Simulation summary

Crystal  Space group  Case  Method  Remark  Result
ZrSiO4  I41/amd  W on Si's site  r2SCAN with HSE06 band edges  a further charge may be stable  highest thermodynamically stable charge state 2 e
AlSb  No. 216  shear plane (111), shear direction [112̄], remaining stresses zero  DFT (PBEsol)  not checked against measurements  engineering shear strain γ at the ideal shear strength 24.5 %
MFM capacitor of tetragonal (P4mm) KNbO₃ (001) with its TiN(001) top and bottom electrodes shorted  -  16 cation planes thick, ending in NbO2 below and KO above, rock-salt TiN strained to fit the film, started as one domain, polarized toward the top interface, polarity named as it started, at the interface that the polarization points away from  r2SCAN+rVV10  not checked against measurements; the electrode is strained by up to 6.0%; the film split into two opposed domains, so its polarization and field are only means  number of contacts from film Nb to electrode Ti, normalized by interface area 25.4 per nm²; minimum Nb(film)–Ti(electrode) interatomic distance d_min 3.02 Å; average Nb–Ti contact length (Nb in the film, Ti in the electrode) 3.06 Å
4H-SiC  No. 186  substitutional phosphorus on the carbon site complexed with substitutional vanadium on the silicon site, 4H polytype, charge 0, spin 1, on the quasi-cubic site of C and the quasi-cubic site of Si, about C3v symmetry, nucleus: C with 4 Si at 1.93 to 1.94 Å and 1 V at 2.47 Å, 2.47 Å from the atom with the most spin  HSE06 hybrid DFT  -  ¹³C hyperfine tensor eigenvalue with the smallest absolute value -2.08 MHz; A(¹³C) principal value (second largest in magnitude) -2.57 MHz; principal ¹³C hyperfine coupling constant of largest magnitude -2.57 MHz; core contribution to A_iso(¹³C) -1.05 MHz
HfO₂  No. 29  substitutional scandium on the hafnium site (ScHf), charge +1, spin 1, about C1 symmetry, nucleus: O with 2 Hf at 2.03 to 2.13 Å and 1 Sc at 2.13 Å, 2.65 Å from the atom with the most spin  HSE06 hybrid DFT  a lower, rearranged state exists; the electron may be partly the host's own  isotropic ¹⁷O HFCC -5.96 MHz; anisotropic ¹⁷O hyperfine coupling constant b (A∥ = a + 2b) -3.74 MHz; ¹⁷O quadrupole coupling constant -1.41 MHz; asymmetry parameter of the electric-field-gradient (EFG) tensor 0.89; net unpaired spin inside the atomic Voronoi polyhedron 0.068 electrons; atomic s spin population ρ_s (PAW sphere) 0.002 electrons
a-InGaZnO₄ at a low density of 5.53 g/cm³  -  Ga atom (neighbours O at 1.83, 1.90 and 1.95 Å; H at 1.54 Å; nearest metal Ga at 2.71 Å; 1.54 Å from the defect) at interstitial H (charge -1; as H on metal; nearest metals Ga at 1.5 Å, Ga at 2.7 Å, Ga at 2.8 Å, Ga at 3.2 Å and Zn at 3.3 Å)  HSE06 on r2SCAN geometries  such values missed their lab check; a learned potential made the glass; usually not the lowest form at this charge; includes a lasting rearrangement of the glass  C_Q (e²qQ/h) of ⁷¹Ga 33.7 MHz; EFG tensor asymmetry 0.70
rhombohedral perovskite LaAlO₃  -  substitutional nitrogen on the oxygen site (NO), spin state with total moment 1 μB for defect charge +4 and 0 μB for defect charge +3  HSE06 hybrid DFT  it has rearranged away from the named sites; from an extrapolated curve; such barriers missed their lab check, and real ones can be far lower  E_b (Marcus), electron capture, q = +4 2.11 eV; Marcus barrier for hole capture in charge state +3 0.16 eV
SiN(CH₃)₂ on the Sc/Si-terminated ScSi(010) surface (c < a < b setting)  -  -  optB88-vdW//rev-vdW-DF2  the same calculation in rev-vdW-DF2 missed its lab check  ΔE_form (ref. CH₄(g), NH₃(g), SiH₄(g), H₂(g)) 0.49 eV
β-Ga2O3  C2/m  Be on Ga's site next to Be on Ga's site, charge -1, spin 1/2, on the Ga site with 4 O at a mean 1.84 Å and the Ga site with 4 O at a mean 1.84 Å, about Cs symmetry  PBEsol on HSE06 geometries  -  combined contribution of all beryllium atoms to the net spin magnetisation -0.01 electrons; combined contribution of all gallium atoms to the net spin magnetisation -0.01 electrons; combined contribution of all oxygen atoms to the net spin magnetisation 1.02 electrons
Al(CH3CH(CH2)CH3)I2 adsorbed on Al/Cu-terminated η2-CuAl(001) (axes b < c < a)  -  -  rev-vdW-DF2  this method missed its lab check on binding energies  free energy of adsorption with harmonic vibrational contributions at 200 °C and 10 Pa -1.04 eV; free energy of adsorption with harmonic vibrational contributions at 300 °C and 10 Pa -0.75 eV; free energy of adsorption with harmonic vibrational contributions at 400 °C and 10 Pa -0.47 eV
Ga-Zn-O in the amorphous phase (Ga:Zn at. ratio 1:2)  -  Zn atom (bonded to 4 O at 1.94 to 2.02 Å), melt-quench model no. 3, without defects  LAK on r2SCAN geometries  such values missed their lab check; a learned potential made the glass; the sign means little, as η is near 1  ⁶⁷Zn quadrupolar coupling constant C_Q -19.8 MHz
a 6-atom Sn cluster on β-Si3N4(10-10) with 4.5 NH2 and 4.5 NH per nm²  -  unreacted with the surface  DFT (PBEsol)  the same calculation in r2SCAN+rVV10 missed its lab check; the flat form isn't level  E(heaped or upright) − E(flat-lying) -1.48 eV
dissociation of adsorbed CH₃CH₂I into adsorbed C₂H₅ and I on F-precovered Rh(111) (9.9 F atoms per nm²)  -  supercell area of 1.01 nm²  harmonic transition-state theory on rev-vdW-DF2  this method missed its lab check on clean surfaces' barriers  log₁₀ of the forward rate constant k_f (s⁻¹) at 200 °C 9.0; log₁₀ of the forward rate constant k_f (s⁻¹) at 300 °C 9.7; log₁₀ of the forward rate constant k_f (s⁻¹) at 400 °C 10.2; log10 of the backward rate constant in site⁻¹ s⁻¹ at 300 °C and unit coverages 5.9
reaction CH₂* + O* → CH* + OH* on the Ir(100) surface  -  -  harmonic transition-state theory on optB88-vdW//rev-vdW-DF2  the same calculation in rev-vdW-DF2 missed its lab check on barriers  log10 of the backward rate constant in site⁻¹ s⁻¹ at 300 °C and unit coverages 2.3
α-quartz SiO₂  No. 154  boron-sulfur pair (BSi–SO), charge +2, spin 1/2, about C1 symmetry, nucleus: O with 2 Si at 1.59 to 1.63 Å, 3.81 Å from the atom with the most spin  HSE06 hybrid DFT  -  isotropic ¹⁷O HFCC -3.39 MHz; anisotropic ¹⁷O hyperfine coupling constant b (A∥ = a + 2b) -0.75 MHz; ¹⁷O quadrupole coupling constant -5.60 MHz; asymmetry parameter of the electric-field-gradient (EFG) tensor 0.22; net unpaired spin inside the atomic Voronoi polyhedron 0.004 electrons; site-projected net spin of p character (PAW sphere) 0.003 electrons
the reaction MoCp(CO)2(NO)* → Mo(cyclo[CCHCHCHCH])(CO)2(NO)* + H* on Mo(321) precovered with 6.6 CO per nm²  -  1.67 nm² cell  harmonic transition-state theory on optB88-vdW//rev-vdW-DF2  the same calculation in rev-vdW-DF2 missed its lab check on clean surfaces' barriers; may be too fast, as any rise to the separated fragments isn't counted  log₁₀ of the forward rate constant k_f (s⁻¹) at 200 °C -4.9; log₁₀ of the forward rate constant k_f (s⁻¹) at 300 °C -1.9; log₁₀ of the forward rate constant k_f (s⁻¹) at 400 °C 0.3; log10 of the reactive sticking coefficient at 300 °C, neglecting site blocking by the layer 0.0
reaction 3 MoO2Br2(g) + (CH3)3CNH2(g) → MoN(s) + 2 MoOBr3(g) + 4 CO(g) + 11/2 H2(g)  -  -  optB88-vdW//rev-vdW-DF2  this method missed its lab check, putting depositions too far uphill  reaction energy (electronic) 8.41 eV; ΔG_rxn (200 °C, each gas at 1 bar) 2.11 eV; ΔG_rxn (300 °C, each gas at 1 bar) 1.07 eV; ΔG_rxn (400 °C, each gas at 1 bar) 0.02 eV
hydroxylated α-Al₂O₃(0001) surface with 15.3 bridging OH groups per nm²  -  band of the Mo-F stretch of F bonded to Mo (the higher in wavenumber of 2 such; one mode per cell) at the reacting site before the step O-H* + O-MoF5* → (O)2MoF4* + HF (earlier: MoF6 binds at O-H and loses F as HF), 1.4 nm² surface cell  rev-vdW-DF2  -  mean internuclear distance r of the bonds taking part in the stretch 1.883 Å
lone Co adatom on the Zr-alloyed Ru(0001) surface, with Zr in 25% of top-layer sites  -  -  transition-state theory on RPBE with r2SCAN+rVV10's prefactor  not checked against measurements; the added element's arrangement is assumed  site-to-site jump frequency per path along the easiest direction at 25 °C 0.00034 s⁻¹; site-to-site jump frequency per path along the easiest direction at 100 °C 0.62 s⁻¹; site-to-site jump frequency per path along the easiest direction at 250 °C 3200 s⁻¹; site-to-site jump frequency per path along the easiest direction at 400 °C 370000 s⁻¹
wurtzite AlN  No. 186  substitutional antimony on the nitrogen site (SbN), charge +2, spin 1, about Cs symmetry, nucleus: N with 4 Al at 1.85 to 1.92 Å, 3.15 Å from the atom with the most spin, mean of 2 alike  r2SCAN on HSE06 geometries  -  ¹⁴N quadrupole coupling constant e²qQ/h -0.37 MHz; net unpaired spin inside the atomic Voronoi polyhedron 0.100 electrons
monoclinic ZrO₂  -  carbon-hafnium pair (CO–HfZr), charge +1, spin 1/2, on the O site with 3 Zr at a mean 2.09 Å, about C1 symmetry, nucleus: Zr with 7 O at 2.07 to 2.25 Å, 3.06 Å from the atom with the most spin  PBEsol on HSE06 geometries  the isotropic part lacks core polarization  ⁹¹Zr anisotropic hyperfine coupling constant b (A∥ = a + 2b) -1.24 MHz
c-Si  -  zinc-sodium pair (Zn_Si–Naᵢ), spin state with total moment 1 μB for defect charge 0 and 0 μB for defect charge -1  HISS  such values missed their lab check  Franck–Condon energy E_FC in final charge state 0, from the ground-state geometry of initial charge state -1 0.21 eV; Huang–Rhys factor in charge state 0, starting from the geometry of charge state -1 13; effective mode energy in charge state 0, one-dimensional 0/-1 configuration coordinate 16 meV; Franck–Condon energy E_FC in final charge state -1, from the ground-state geometry of initial charge state 0 0.34 eV; Huang–Rhys factor in charge state -1, starting from the geometry of charge state 0 12; effective mode energy in charge state -1, one-dimensional 0/-1 configuration coordinate 27 meV
product complex for the gas-phase protonolysis reaction HfH₂F₂ + H₂ → HfH₃F + HF  -  singlet spin state  ωB97M-V//ωB97X-D3(BJ)  not checked against measurements  enthalpy at 298 K with respect to the infinitely separated reactants 200.3 kJ/mol
Mo2C  Pbcn  O trapped at a vacancy of C, O next to 6 Mo, including the vacancy's formation, O taken from O2 gas, removed C referred to the pure element  r2SCAN meta-GGA  not checked against measurements  solution energy E_sol excluding zero-point energy -0.78 eV; heat of solution with zero-point correction -0.76 eV